Calculated properties

At the r²SCAN on HSE06 geometries level, nitrogen on the oxygen site paired with aluminum on the hafnium site in ordered Hf₀.₅Zr₀.₅O₂ (Pc) (polar orthorhombic phase, Hf and Zr in alternate (001) planes, charge +3, spin 1/2, on the O site with 2 Hf and 1 Zr at a mean 2.11 Å, about C1 symmetry, nucleus: O with 1 N at 1.32 Å, 1 Hf at 2.16 Å and 1 Zr at 2.54 Å, 1.32 Å from the atom with the most spin) shows an electric quadrupole interaction constant eQV_zz/h of O-17 of -11.5 MHz and a spin density integrated over the atom's Voronoi cell of 0.224 electrons. According to r²SCAN on HSE06 geometries, yttrium on the hafnium site paired with silicon on the hafnium site in monoclinic HfO₂ (charge 0, spin 1/2, about C1 symmetry, nucleus: O with 3 Hf at 2.12 to 2.16 Å and 1 O at 2.13 Å, with the most spin) (remark: a lower, rearranged state exists) has an electric quadrupole interaction constant eQV_zz/h of O-17 of -6.64 MHz and a spin density integrated over the atom's Voronoi cell of 0.482 electrons. According to r²SCAN on HSE06 geometries, Nb on Zr's site in monoclinic ZrO2 (P21/c) (charge -1, spin 1, about C1 symmetry, nucleus: O with 3 Zr at 2.14 to 2.22 Å and 1 Nb at 2.27 Å, 2.27 Å from the atom with the most spin) has an electric quadrupole interaction constant eQV_zz/h of O-17 of -1.20 MHz and a spin density integrated over the atom's Voronoi cell of 0.044 electrons. At the r²SCAN on HSE06 geometries level, Ge on Y's site next to interstitial H in cubic Y2O3 (Ia-3) (charge +1, spin 1/2, on the Y site with 6 O at a mean 2.28 Å, about C1 symmetry, nucleus: O with 1 Ge at 1.82 Å and 3 Y at 2.32 to 2.47 Å, 1.82 Å from the atom with the most spin) (remark: this charge is never the stable one) shows an electric quadrupole interaction constant eQV_zz/h of O-17 of -4.62 MHz and a spin density integrated over the atom's Voronoi cell of 0.082 electrons. According to r²SCAN on HSE06 geometries, interstitial iridium in α-quartz SiO₂ (charge 0, spin 1/2, about C1 symmetry, nucleus: O with 2 Si at 1.61 to 1.63 Å, 2.71 Å from the atom with the most spin) has an electric quadrupole interaction constant eQV_zz/h of O-17 of -5.04 MHz and a spin density integrated over the atom's Voronoi cell of 0.052 electrons. At the r²SCAN on HSE06 geometries level, a zirconium-site vacancy in zircon (ZrSiO₄) (charge -1, spin 1/2, about C1 symmetry, nucleus: O with 1 Si at 1.70 Å and 1 Zr at 2.38 Å, with the most spin) (remark: this charge is never the stable one; the state is in doubt) shows an electric quadrupole interaction constant eQV_zz/h of O-17 of -13.3 MHz and a spin density integrated over the atom's Voronoi cell of 0.803 electrons. At the HSE06 level, zirconium on the aluminum site paired with hafnium on the aluminum site in alpha-Al₂O₃ (R3̄c) (charge +1, spin 1/2, about C3 symmetry, nucleus: O with 3 Al at 1.85 to 2.01 Å and 1 Hf at 2.00 Å, 4.04 Å from the atom with the most spin, mean of 3 alike) (remark: the sign means little, as η is near 1) shows an electric quadrupole interaction constant eQV_zz/h of O-17 of 2.31 MHz and an asymmetry parameter η of 0.92. According to DD-PBE0 on HSE06 geometries, lithium on the zinc site paired with silver on the zinc site in ZnO (charge -1, spin 1/2, about Cs symmetry, nucleus: O with 3 Zn at 1.94 to 1.95 Å and 1 Ag at 2.31 Å, 2.31 Å from the atom with the most spin, mean of 2 alike) (remark: the sign means little, as η is near 1) has an electric quadrupole interaction constant eQV_zz/h of O-17 of 1.07 MHz. At the r²SCAN on HSE06 geometries level, interstitial hydrogen paired with iron on the gallium site in β-Ga₂O₃ (C2/m) (charge 0, spin 2, on the Ga site with 6 O at a mean 2.00 Å, about C1 symmetry, nucleus: O with 3 Ga at 1.84 to 2.03 Å and 1 Fe at 2.17 Å, 2.17 Å from the atom with the most spin) (remark: the sign means little, as η is near 1) shows an electric quadrupole interaction constant eQV_zz/h of O-17 of 3.10 MHz. According to HSE06, Ti on Hf's site next to a vacancy of O in HfSiO4 (I41/amd) (charge +1, spin 1/2, about Cs symmetry, nucleus: O with 1 Si at 1.65 Å, 1 Hf at 2.19 Å and 1 Ti at 2.19 Å, 2.19 Å from the atom with the most spin) (remark: the sign means little, as η is near 1) has an electric quadrupole interaction constant eQV_zz/h of O-17 of 3.71 MHz and an asymmetry parameter η of 0.96. At the r²SCAN on HSE06 geometries level, an oxygen-site vacancy paired with fluorine on the oxygen site in hexagonal La₂O₃ (charge -1, spin 1, on the O site with 6 La at a mean 2.73 Å and the O site with 4 La at a mean 2.39 Å, about Cs symmetry, nucleus: O with 4 La at 2.32 to 2.41 Å, 4.54 Å from the atom with the most spin, mean of 2 alike) shows an electric quadrupole interaction constant eQV_zz/h of O-17 of 0.84 MHz and a spin density integrated over the atom's Voronoi cell of 0.035 electrons. According to r²SCAN on HSE06 geometries, chromium on the silicon site in Si₂N₂O (Cmc2₁) (charge 0, spin 1, about C1 symmetry, nucleus: O with 1 Si at 1.63 Å and 1 Cr at 1.73 Å, 1.73 Å from the atom with the most spin) has an electric quadrupole interaction constant eQV_zz/h of O-17 of -3.37 MHz and a spin density integrated over the atom's Voronoi cell of 0.018 electrons. According to r²SCAN on HSE06 geometries, Zn on Mg's site in MgO (Fm-3m) (charge +1, spin 1/2, about D2h symmetry, nucleus: O with 1 Zn at 2.07 Å and 5 Mg at 2.11 to 2.16 Å, 2.9 Å from the atom with the most spin, mean of 2 alike) has an electric quadrupole interaction constant eQV_zz/h of O-17 of -3.47 MHz and a spin density integrated over the atom's Voronoi cell of 0.102 electrons.